Calculated properties

Crystal  Symmetry  Theory  Result
rhombohedral HgSnSe2  R-3m, No. 166  r2SCAN+rVV10  volumetric mass density 7.16 g/cc; energy above the lowest-energy combination of other phases 80 meV atom⁻¹; cohesion energy 2.69 eV/atom
rhombohedral LiVN2  R-3m, No. 166  r2SCAN meta-GGA  volumetric mass density 4.09 g/cc; energy above the lowest-energy combination of other phases 91 meV atom⁻¹; cohesion energy 4.88 eV/atom
tetragonal BaIr2Ga2  I4/mmm, No. 139  r2SCAN meta-GGA  volumetric mass density 10.68 g/cc; cohesion energy 4.97 eV/atom; density of states at the Fermi level 0.22 per eV per atom
orthorhombic Li4Ba3Sb4  Immm, No. 71  DFT (PBE)  volumetric mass density 4.82 g/cc; energy above the lowest-energy combination of other phases -26 meV atom⁻¹; cohesion energy 2.98 eV/atom; density of states at the Fermi level 0.13 per eV per atom